Computed values

With r²SCAN, we obtain for orthorhombic iridium monoboride [Cmcm] a density of states N(E) averaged over approximately EF ± 0.2 eV of 0.112 states/eV per atom.
Calculations on a (110)-oriented surface of tetragonal Zn4AgAu5 [P4/mmm] (t_film = 6.4 Å) with HSE yield a density of states N(E) averaged over approximately EF ± 0.2 eV of 0.250 states/eV per atom.